Formula & Method & Remark & Result \\
\hline
a-SiO2–CaO–B2O3 (44.3 mol% SiO2, 42 mol% CaO, 13.6 mol% B2O3) & r2SCAN meta-GGA & a learned potential made the glass & static dielectric constant 7.490 \\
amorphous Ni51Ta24Zr14P11 & r2SCAN meta-GGA & a learned potential made the glass & density 10.5 g/cm³ \\
a-In14Ge29Te17Se40 (at.%) & r2SCAN+rVV10 & a learned potential made the glass; this method failed its lab check; its conductivities tend to be low & Allen-Feldman thermal conductivity (600 K) 0.172 W/(m K) \\
amorphous Sb27In7Se66 & r2SCAN+rVV10 & a learned potential made the glass & density 5.174 g/cm³; Young's modulus 21.818 GPa; mean bond length 2.643 Å; formation energy -0.204 eV/atom \\